compound & symmetry & system & method & remark & result \\
\hline
gas-phase negative ion formation via e⁻ + SiF$_{3}$(NiPr$_{2}$) → SiF$_{2}$(NiPr$_{2}$)⁻ + F & - & - & B2GP-PLYP-D3(BJ)//ωB97X-D3(BJ) & not checked against measurements & thermodynamic threshold energy at 0 K 5.30 eV \\
CH$_{3}$CH$_{2}$CH$_{2}$(a) → CH$_{3}$CH$_{2}$CH(a) + H(a) on the Rh(211) facet & - & - & optB88-vdW//rev-vdW-DF2 & the same calculation in rev-vdW-DF2 missed its lab check & E$_{TS}$ − E$_{IS}$, with the adsorbed reactant as initial state 0.34 eV \\
Ru (elemental ruthenium) & P6$_{3}$/mmc, No. 194 & Li diffusion by exchange with a vacancy, on the Ru sublattice, in a pair with one Ru vacancy & RPBE on r2SCAN geometries & not checked against measurements & 3D migration barrier 1.81 eV; highest transition-state energy among the impurity hops, referenced to the ground-state impurity–vacancy complex 0.60 eV; solute–vacancy binding energy (positive = attractive) 0.20 eV \\
gallium zinc oxide (amorphous, 5 Ga per 1 Zn) & - & O atom (bonded to 3 Ga; 2.95 Å from the defect) at interstitial H (charge -1; as a hydroxyl; nearest metals Ga at 2.5 Å, Ga at 2.6 Å, Ga at 2.6 Å, Ga at 2.7 Å and Ga at 2.8 Å) & HSE06 on r2SCAN geometries & such values missed their lab check; a learned potential made the glass; metals trap two of the electrons, and in HSE06 such forms are almost never as stable as charge +1 & NQCC C_Q for ¹⁷O 5.65 MHz \\